DFT results

Q: What does r²SCAN+rVV10 give for Bi2CHf3 (Immm)?
A: The 5d orbital population per Hf atom (occupied states) is 3.0, the occupied Hf 5d band center relative to the Fermi level is -2.86 eV, the 2p orbital population per C atom (occupied states) is 3.3, the occupied C 2p band center relative to the Fermi level is -4.24 eV, the 6s orbital population per Bi atom (occupied states) is 1.8 and the occupied Bi 6s band center relative to the Fermi level is -11.09 eV.

Q: What does r2SCAN meta-GGA give for Co3Fe2Si (Cmmm)?
A: The 3d orbital population per Fe atom (occupied states) is 6.6, the occupied Fe 3d band center relative to the Fermi level is -3.73 eV, the 3d orbital population per Co atom (occupied states) is 7.9, the occupied Co 3d band center relative to the Fermi level is -2.93 eV, the 3p orbital population per Si atom (occupied states) is 3.2 and the occupied Si 3p band center relative to the Fermi level is -5.16 eV.

Q: What does r2SCAN meta-GGA give for Ga4Ir2NiSr (R-3m)?
A: The 4p orbital population per Ga atom (occupied states) is 2.3 and the occupied Ga 4p band center relative to the Fermi level is -3.80 eV.

Q: What does r2SCAN meta-GGA give for AgBHg2S4 (Pmn2_1)?
A: The 4d orbital population per Ag atom (occupied states) is 9.9, the VBM-referenced center of mass of the occupied Ag 4d partial DOS is -2.91 eV, the 5d orbital population per Hg atom (occupied states) is 9.9, the VBM-referenced center of mass of the occupied Hg 5d partial DOS is -6.58 eV, the 2p orbital population per B atom (occupied states) is 2.3 and the 3p orbital population per S atom (occupied states) is 4.7.

Q: What does r2SCAN meta-GGA give for CuMn4Zr5 (P4/mmm)?
A: The 4d orbital population per Zr atom (occupied states) is 3.3, the occupied Zr 4d band center relative to the Fermi level is -1.81 eV, the 3d orbital population per Mn atom (occupied states) is 5.6, the occupied Mn 3d band center relative to the Fermi level is -2.77 eV, the 3d orbital population per Cu atom (occupied states) is 9.6 and the occupied Cu 3d band center relative to the Fermi level is -3.48 eV.

Q: What does r2SCAN meta-GGA give for LaO3Sc (P6_3/mmc)?
A: The 5d orbital population per La atom (occupied states) is 1.1, the VBM-referenced center of mass of the occupied La 5d partial DOS is -2.08 eV, the 4f orbital population per La atom (occupied states) is 0.2, the VBM-referenced center of mass of the occupied La 4f partial DOS is -0.98 eV, the 3d orbital population per Sc atom (occupied states) is 1.2 and the VBM-referenced center of mass of the occupied Sc 3d partial DOS is -2.09 eV.

Q: What does r2SCAN meta-GGA give for Ni6PtSb (Fm-3m)?
A: The 3d orbital population per Ni atom (occupied states) is 8.8, the occupied Ni 3d band center relative to the Fermi level is -2.17 eV, the 5d orbital population per Pt atom (occupied states) is 9.1, the occupied Pt 5d band center relative to the Fermi level is -3.85 eV, the 5s orbital population per Sb atom (occupied states) is 1.6 and the occupied Sb 5s band center relative to the Fermi level is -11.11 eV.

Task: estimate the r2SCAN meta-GGA result for B2C3Th3 (P2/m).
Answer: 6d orbital population per Th atom (occupied states) 2.3, 5f orbital population per Th atom (occupied states) 0.5, occupied Th 5f band center relative to the Fermi level -1.89 eV, 2p orbital population per B atom (occupied states) 2.3, 2p orbital population per C atom (occupied states) 3.2 and occupied C 2p band center relative to the Fermi level -2.47 eV